ZrSn4S6Se4 (space group P3m1), N substituting for S (site 4 of 6), 1 in 18 | PET-OMat-S+D3(BJ) (machine-learned potential) | substitution energy: 2.8 eV
NbVO5 (space group C2/m), Sn substituting for Nb, 1 in 6 | DFT-r2SCAN (remark: doubtful: it includes the strain energy of another functional's geometry) | substitution energy: 6.0 eV
tetragonal Hf5BN4 (space group I4/m, No. 87), Se_N, 1-in-12 replacement | BLYP (remark: doubtful: it includes the strain energy of another functional's geometry) | substitution energy: 4.4 eV
chalcopyrite-type CuPN2, F_N, 1-in-16 replacement | r²SCAN+D3(BJ)+SOC (remark: doubtful: it includes the strain energy of another functional's geometry) | substitution energy: 0.4 eV
orthorhombic Mg2PN3 (space group Cmc21, No. 36), Bi_P, 1-in-8 replacement | PBEsol+D3(BJ) (remark: doubtful: it includes the strain energy of another functional's geometry) | substitution energy: 7.0 eV
InGa2Al3P6 (space group P1), B substituting for Ga, 1 in 6 | DFT-r2SCAN | substitution energy: 1.3 eV
wolframite-type InVO4 (space group P2/c, No. 13), Ti_In, 1-in-4 replacement | DFT-PBEsol | substitution energy: -3.9 eV
orthorhombic BaSrGe2 (space group Pmc21, No. 26), Rb_Ba, 1-in-8 replacement | DFT-HSE06 | substitution energy: 1.4 eV
hexagonal Nb2CN (space group P-6m2, No. 187), O_N (site 2 of 2), 1-in-12 replacement | r²SCAN+D3(BJ)-ATM | substitution energy: -1.7 eV
trigonal Cd2SeTe (space group P3m1, No. 156), Bi_Cd (next to 1 Se and 3 Te), 1-in-16 replacement | DFT-PBEsol | substitution energy: 1.9 eV
orthorhombic MgSiN2 (space group Pna21), Sb substituting for Mg, 1 in 8 | PET-OMat-S (machine-learned potential) | substitution energy: 5.8 eV
tetragonal RhPtCu6 (space group P4/mmm, No. 123), Pd_Rh, 1-in-4 replacement | DFT-HSE06 | substitution energy: -0.9 eV
CaPdAuAg (space group I-4m2), Cd substituting for Au, 1 in 8 | DFT-PBEsol | substitution energy: 0.4 eV
cubic Rb2PbZnF6 (space group Fm-3m, No. 225), Br_F, 1-in-24 replacement | r²SCAN+D3(BJ) (remark: doubtful: it includes the strain energy of another functional's geometry) | substitution energy: 2.9 eV
hexagonal LaGaAl (space group P63/mmc, No. 194), Ge_Ga, 1-in-8 replacement | DFT-PBEsol | substitution energy: -0.5 eV
orthorhombic Bi3AsS6 (space group Cmc21, No. 36), Se_S (next to 1 As and 3 Bi), 1-in-24 replacement | DFT-r2SCAN | substitution energy: -0.1 eV
tetragonal CaCuBN (space group P4/nmm, No. 129), Pb_Ca, 1-in-8 replacement | rev-vdW-DF2 (remark: doubtful: it includes the strain energy of another functional's geometry) | substitution energy: 4.4 eV
Ti2GaC MAX phase, Ag_Ti, 1-in-16 replacement | DFT-r2SCAN | substitution energy: 4.2 eV
A15 Ta3Au, Be_Au, 1-in-8 replacement | rMS-RPBEl (remark: doubtful: it includes the strain energy of another functional's geometry) | substitution energy: 0.4 eV
hexagonal Ir3Co (space group P-6m2, No. 187), Ru_Co, 1-in-9 replacement | vdW-DF2 (remark: doubtful: it includes the strain energy of another functional's geometry) | substitution energy: 0.1 eV
monoclinic ScGa3Al3N7 (space group Cm, No. 8), Cd_Al (site 2 of 3), 1-in-9 replacement | r²SCAN+rVV10 | substitution energy: 5.8 eV
tetragonal CaMgSn (space group P4/nmm, No. 129), Ge_Sn, 1-in-8 replacement | PET-OMat-S (machine-learned potential) | substitution energy: 0.1 eV
Ni2B (space group I4/mcm), Ga substituting for B, 1 in 8 | DFT-PBEsol | substitution energy: 1.5 eV
orthorhombic BaBi2O6 (space group Fddd, No. 70), W_Bi, 1-in-8 replacement | SCAN+rVV10 (remark: doubtful: it includes the strain energy of another functional's geometry) | substitution energy: -5.7 eV
monoclinic BaPt2P3 (space group P21/c, No. 14), Pd_Pt (site 1 of 3), 1-in-8 replacement | DFT-HSE06 (remark: doubtful: it includes the strain energy of another functional's geometry) | substitution energy: 0.6 eV
Ni6In2SnSb (space group P2), Al substituting for In (site 2 of 2), 1 in 6 | DFT-r2SCAN | substitution energy: -0.3 eV
wolframite-type ScTaO4, Gd_Sc, 1-in-4 replacement | DFT-PBEsol | substitution energy: 0.2 eV
Ba2Au4ZnGa3 (space group C222), Si substituting for Ga (4-fold site), 1 in 9 | optPBE-vdW (remark: doubtful: it includes the strain energy of another functional's geometry) | substitution energy: 0.3 eV
LaTa4O12 (space group Im-3m), Nb substituting for Ta, 1 in 8 | DFT-r2SCAN | substitution energy: 0.8 eV
cubic CuBC4N4 (space group P-43m, No. 215), Ir_Cu, 1-in-4 replacement | DFT-HSE06 | substitution energy: 1.8 eV
tetragonal CuGa2Te4 (space group P-42m, No. 111), Sb_Te, 1-in-16 replacement | DFT-r2SCAN | substitution energy: 0.7 eV
SrLaRu2Ge2 (space group P4mm), Ba substituting for La, 1 in 4 | r²SCAN+SOC (remark: doubtful: it includes the strain energy of another functional's geometry) | substitution energy: 0.7 eV